DFT results

| Compound | Symmetry | Functional | Result |
|---|---|---|---|
| La2AsSe | P4/mmm, no. 123 | PET-OMat-S (machine-learned potential) | elastic stiffness constant C44 21.73 GPa; Poisson's ratio (Hill) 0.276; longitudinal wave speed cL in a polycrystal 4.325 km/s; transverse sound velocity vt of the polycrystalline aggregate 2.406 km/s; Debye temperature from elastic wave velocities 259.7 K |
| zircon-type YAsO4 | - | r2SCAN meta-GGA | elastic stiffness constant C44 65.96 GPa; largest normal-mode wavenumber at the simulation cell's Brillouin-zone center 895.2 1/cm; Poisson's ratio (Hill) 0.315; longitudinal wave speed cL in a polycrystal 6.779 km/s; transverse sound velocity vt of the polycrystalline aggregate 3.522 km/s; Debye temperature from elastic wave velocities 497.1 K |
| W8Hg | I4/mmm, no. 139 | PET-MAD-S 1.6 (machine-learned potential) | elastic stiffness constant C44 123.2 GPa; Poisson's ratio (Hill) 0.323 |
| Al2SSe2 | I4_1md, no. 109 | MACE-MPA-0 (machine-learned potential) | elastic stiffness constant C44 13.91 GPa; largest normal-mode wavenumber at the simulation cell's Brillouin-zone center 458.1 1/cm; Poisson's ratio (Hill) 0.352; longitudinal wave speed cL in a polycrystal 3.594 km/s; transverse sound velocity vt of the polycrystalline aggregate 1.719 km/s; Debye temperature from elastic wave velocities 189.9 K |
| BaNbAuAs2 | I-4m2 | MACE-MPA-0 (machine-learned potential) | elastic stiffness constant C44 13.19 GPa; Poisson's ratio (Hill) 0.342; longitudinal wave speed cL in a polycrystal 3.359 km/s; transverse sound velocity vt of the polycrystalline aggregate 1.648 km/s; Debye temperature from elastic wave velocities 189.7 K |
| HfPdCuSn | F-43m, no. 216 | BLYP | elastic stiffness constant C44 39.60 GPa; Poisson's ratio (Hill) 0.433 |
| Sc6AlN7 | I4/mmm, no. 139 | PET-OMAD-S (machine-learned potential) | elastic stiffness constant C44 169.5 GPa; Poisson's ratio (Hill) 0.171; longitudinal wave speed cL in a polycrystal 9.771 km/s; transverse sound velocity vt of the polycrystalline aggregate 6.157 km/s; Debye temperature from elastic wave velocities 912.9 K |
| RuAl7 | P4/mmm, no. 123 | PET-OMAD-S (machine-learned potential) | elastic stiffness constant C44 33.65 GPa; Poisson's ratio (Hill) 0.332; longitudinal wave speed cL in a polycrystal 6.230 km/s; transverse sound velocity vt of the polycrystalline aggregate 3.122 km/s; Debye temperature from elastic wave velocities 422.1 K |